Calculated properties

crystal & symmetry & system & functional & remark & result \\
\hline
Al2Ga2AsSb3 & P-4m2 & indium incorporated on the gallium sublattice (InGa), 1 out of 8 & PET-OMat-S (machine-learned potential) & - & substitution energy 0.13 eV \\
Zr2TiRh3 & Immm & (001) surface, 21.9 Å film & LDA & - & density of states within about 0.2 eV of the Fermi level 0.568 states/eV per atom \\
GaNb2C MAX phase & - & sulfur incorporated on the carbon sublattice (SC), 1 out of 8 & PBEsol & doubtful & substitution energy 1.22 eV \\
Cd3Mg2SSe4 & R3m & (11-20) face, d_slab = 4.2 Å & PBEsol & - & electron affinity 3.66 eV \\